According to HISS, interstitial O in amorphous In-Ga-Zn oxide (In:Ga:Zn = 3:2:1) (mean over sites) (remark: a learned potential made the glass; not checked against measurements; it may sooner change its charge at most sites; a lower hop is often missed) has a lowest single-hop barrier (charge 0, the O-O bond passes to another pair of O) of 1.78 eV.
According to HSE, interstitial H in amorphous InGaZnO4 of low density (5.53 g/cm³) (mean over 4 sites with 2 In + 1 Zn around the hydroxyl's O) (remark: a learned potential made the glass; not checked against measurements) has a lowest single-hop barrier, charge +1, proton hopping to another O of 0.86 eV.
According to HSE06 (relaxed in HSE06), O_i in a-Ga2O3 (mean over sites) (remark: a learned potential made the glass; not checked against measurements; a lower hop is often missed) has a lowest single-hop barrier (charge -2, the spare oxide ion moves on) of 0.99 eV.
According to HISS, a-In-Ga-Zn-O (In:Ga:Zn = 2:1:3) containing an F_i defect (mean over sites) (remark: a learned potential made the glass; not checked against measurements; a lower hop is often missed; one hop doesn't show how mobile it is) has a lowest single-hop migration barrier of F, charge -1 of 1.00 eV.